DFT results

Formula & Symmetry & Theory & Result \\
\hline
CsSnIBr2 & No. 127 & r²SCAN+rVV10 & electron density-of-states effective mass 0.38 m₀; minimum directional electron effective mass 0.05 m₀; heaviest principal electron mass 1.22 m₀; splitting between the lowest and next conduction bands at the conduction band minimum 0.48 eV; m*_DOS,h 0.10 m₀; mh* along the lightest direction 0.05 m₀ \\
2H-tungsten sulfoselenide & - & r2SCAN & electron density-of-states effective mass 1.71 m₀; minimum directional electron effective mass 0.49 m₀; heaviest principal electron mass 0.55 m₀; splitting between the lowest and next conduction bands at the conduction band minimum 0.83 eV; m*_DOS,h 0.75 m₀; mh* along the lightest direction 0.68 m₀ \\
Rb2AgAsCl6 & No. 225 & r2SCAN & electron density-of-states effective mass 0.873 m₀; minimum directional electron effective mass 0.35 m₀; heaviest principal electron mass 0.35 m₀; splitting between the lowest and next conduction bands at the conduction band minimum 2.29 eV; m*_DOS,h 1.207 m₀; mh* along the lightest direction 0.449 m₀ \\
Cs2TlAsI6 & R-3 & r²SCAN+rVV10 & electron density-of-states effective mass 0.67 m₀; minimum directional electron effective mass 0.27 m₀; heaviest principal electron mass 0.32 m₀; splitting between the lowest and next conduction bands at the conduction band minimum 0.00 eV; m*_DOS,h 0.10 m₀; mh* along the lightest direction 0.11 m₀ \\
TlYS2 & No. 166 & r²SCAN+rVV10 & electron density-of-states effective mass 2.20 m₀; minimum directional electron effective mass 0.68 m₀; heaviest principal electron mass 1.17 m₀; splitting between the lowest and next conduction bands at the conduction band minimum 0.19 eV; m*_DOS,h 0.41 m₀; mh* along the lightest direction 0.20 m₀ \\
Ag2Cd5In4Se12 & I-4 & r²SCAN+rVV10 & electron density-of-states effective mass 0.10 m₀; minimum directional electron effective mass 0.11 m₀; heaviest principal electron mass 0.12 m₀; splitting between the lowest and next conduction bands at the conduction band minimum 1.54 eV; m*_DOS,h 2.11 m₀; mh* along the lightest direction 0.73 m₀ \\
KNb5O13 & No. 57 & r2SCAN & electron density-of-states effective mass 4.39 m₀; minimum directional electron effective mass 1.31 m₀; heaviest principal electron mass 9.20 m₀; splitting between the lowest and next conduction bands at the conduction band minimum 0.03 eV; m*_DOS,h 4.24 m₀; mh* along the lightest direction 1.42 m₀ \\
layered perovskite Li2SrTa2O7 & No. 139 & r2SCAN & electron density-of-states effective mass 1.18 m₀; minimum directional electron effective mass 0.31 m₀; splitting between the lowest and next conduction bands at the conduction band minimum 0.12 eV; m*_DOS,h 3.59 m₀; mh* along the lightest direction 2.18 m₀; hole effective mass in the heaviest direction 3.88 m₀ \\
Tl2MgHfS4 & No. 15 & r²SCAN+rVV10 & electron density-of-states effective mass 0.86 m₀; minimum directional electron effective mass 0.60 m₀; heaviest principal electron mass 0.70 m₀; splitting between the lowest and next conduction bands at the conduction band minimum 0.76 eV; m*_DOS,h 0.47 m₀; mh* along the lightest direction 0.16 m₀ \\
LiMnAs & No. 166 & r2SCAN & electron density-of-states effective mass 1.90 m₀; minimum directional electron effective mass 0.58 m₀; heaviest principal electron mass 1.05 m₀; splitting between the lowest and next conduction bands at the conduction band minimum 0.83 eV; m*_DOS,h 2.15 m₀; mh* along the lightest direction 0.32 m₀ \\
TlSeH & No. 36 & r2SCAN & electron density-of-states effective mass 0.65 m₀; minimum directional electron effective mass 0.35 m₀; heaviest principal electron mass 0.49 m₀; splitting between the lowest and next conduction bands at the conduction band minimum 0.43 eV; m*_DOS,h 1.52 m₀; mh* along the lightest direction 0.64 m₀ \\
MnCr2Se4 & No. 12 & r2SCAN & electron density-of-states effective mass 0.66 m₀; minimum directional electron effective mass 0.38 m₀; heaviest principal electron mass 0.95 m₀; splitting between the lowest and next conduction bands at the conduction band minimum 0.78 eV; m*_DOS,h 1.18 m₀; mh* along the lightest direction 0.53 m₀ \\